First-principles data

- (Ca, Sn)-codoped w-AlN with Ca on 12.5% and Sn on 12.5% of cation sites, stress-free, one quasi-random Al36Ca6Sn6N48 cell, lowest unconstrained path found for polarization reversal in 48 formula units: HSE06 on r²SCAN+rVV10 geometries theoretical band gap (at the transition state) 2.52 eV
- rock salt ZnO with Hf on 2.08% of the cation sites and compensating vacancies on 2.08% of the cation sites, stress-free, one quasi-random Zn46HfO48 cell: DFT (PBEsol) (remark: the same calculation in HSE06 missed its lab check) theoretical band gap (counting any defect levels) 0.88 eV
- rock-salt SrO with 1 Mg for Sr in 16 formula units, stress-free, space group R3m: DFT (LDA) (remark: not checked against measurements) theoretical band gap 3.24 eV
- polar Pca2₁ phase of ZrO2 with 6.25 cat.% Sr and 6.25 cat.% W, stress-free, one quasi-random Zr28Sr2W2O64 cell: hybrid DFT (HSE06) (remark: not checked against measurements) theoretical band gap (counting any defect levels) 4.25 eV
- wurtzite-structure Zn0.67Mg0.33O with 8.33% cation-site occupancy by aluminum and 4.17% charge-compensating metal-site vacancies, stress-free, one quasi-random Zn26Mg16Al4O48 cell, lowest unconstrained path found for polarization reversal in 48 formula units: HSE06 on r²SCAN+rVV10 geometries theoretical band gap (at the transition state) 3.02 eV
- In-doped layered hexagonal Zn0.67Mg0.33O with charge-compensating cation vacancies (In on 12.5%, vacancies on 6.25% of cation sites), layers held flat, stress-free, one quasi-random Zn23Mg16In6O48 cell: DFT (LDA) (remark: the same calculation in HSE06 missed its lab check) theoretical band gap (counting any defect levels) 1.17 eV
- antipolar orthorhombic (Pbca) ZrO2 with N on 3.12% of the anion sites and compensating vacancies on 1.56% of the O sites, clamped to the polar phase's (111) plane at +2% biaxial strain, in its own lowest orientation, Zr32O61N2 cell: HSE06 on r²SCAN+rVV10 geometries (remark: not checked against measurements) theoretical band gap (counting any defect levels) 4.66 eV
- antiparallel bilayer of H-WTe2 on SnS2 in AbC AcA stacking, sites lettered from the bottom, anions in capitals, strained to a common lattice: HSE06 on r²SCAN+rVV10 geometries (remark: not checked against measurements) theoretical band gap 0.40 eV
- wurtzite AlN alloyed with Y at 25% of cation sites, with Y filling contiguous (0001) planes in turn, stress-free, Al36Y12N48 cell: HSE06 on r²SCAN+rVV10 geometries (remark: this method missed its lab check) theoretical band gap (counting any defect levels) 3.46 eV
- orthorhombic Ba5O13Ti4 (Fmm2, orthorhombic): DD-PBE0 on r²SCAN+rVV10 geometries theoretical band gap 3.77 eV
- polar orthorhombic (Pca21) HfO2 with La on 12.5% of the cation sites and compensating vacancies on 3.12% of the O sites, with the dopants clustered on neighbouring sites, stress-free, Hf28La4O62 cell, uniform polarization reversal through the tetragonal structure: HSE06 on r²SCAN+rVV10 geometries (remark: the polar phase is strongly distorted) theoretical band gap (at the transition state) 5.77 eV
- polar orthorhombic (Pca21) Hf0.5Zr0.5O2 with Be on 3.12% of the cation sites and compensating vacancies on 1.56% of the O sites, (111) film at -2% biaxial strain, one quasi-random Zr16Hf15BeO63 cell, uniform polarization reversal with oxygen crossing the cation planes, through Pbcm: HSE06 on r²SCAN+rVV10 geometries theoretical band gap (at the transition state) 5.21 eV
- polar orthorhombic (Pca21) ZrO2 with Ga on 6.25% of the cation sites and compensating vacancies on 1.56% of the O sites, clamped to the polar phase's (111) plane at +1% biaxial strain, in its own lowest orientation, one quasi-random Zr30Ga2O63 cell: r²SCAN+rVV10 (remark: not checked against measurements) theoretical band gap (counting any defect levels) 3.98 eV
- tetragonal P42/nmc HfO2 with Lu substituting 6.25% of the cation sites and charge-compensating vacancies on 1.56% of the O sites, clamped to the polar phase's (111) plane at -2% biaxial strain, in its own lowest orientation, one quasi-random Hf30Lu2O63 cell: HSE06 on r²SCAN+rVV10 geometries (remark: not checked against measurements; the tetragonal cell is distorted, and is tetragonal only on average) theoretical band gap (counting any defect levels) 5.94 eV
- tetragonal P42/nmc ZrO2 with Sc substituting 12.5% of the cation sites and charge-compensating vacancies on 3.12% of the O sites, clamped to the polar phase's (111) plane at +2% biaxial strain, in its own lowest orientation, one quasi-random Zr28Sc4O62 cell: r²SCAN+rVV10 (remark: not checked against measurements; the tetragonal cell is distorted, and is tetragonal only on average) theoretical band gap (counting any defect levels) 4.41 eV
- gallium and vanadium co-doped o-HfO2 (Pbcn), dopant contents 9.38% Ga and 9.38% V of cation sites, stress-free, one quasi-random Hf26Ga3V3O64 cell: DFT (PBEsol) (remark: not checked against measurements) theoretical band gap (counting any defect levels) 2.12 eV